Calculated properties

When silicon-site ruthenium in zinc-blende SiC (defect conc. 1E20/cm³, charge 0) is calculated with r2SCAN + T-matrix and Boltzmann transport (remark: this method missed its lab check), the ⟨τ_ph-def⁻¹⟩ at 2 THz (mass difference only) is 0.55 ns⁻¹, the ⟨τ_ph-def⁻¹⟩ at 3 THz (mass difference only) is 4.0 ns⁻¹, the ⟨τ_ph-def⁻¹⟩ at 4 THz (mass difference only) is 24 ns⁻¹, the ⟨τ_ph-def⁻¹⟩ at 6 THz (mass difference only) is 350 ns⁻¹, the ⟨τ_ph-def⁻¹⟩ at 8 THz (mass difference only) is 92 ns⁻¹ and the ⟨τ_ph-def⁻¹⟩ at 12 THz (mass difference only) is 57 ns⁻¹.